1. Al2Au9Ca3 (Immm): DFT-r2SCAN colour CIELAB (L*) 86, colour CIELAB (a*) -1, colour CIELAB (b*) 5, colour CIELAB (C*) 5
2. GaMgPd5 (P4/mmm): DFT-r2SCAN colour CIELAB (L*) 81, colour CIELAB (a*) 0.00, colour CIELAB (b*) 4, colour CIELAB (C*) 4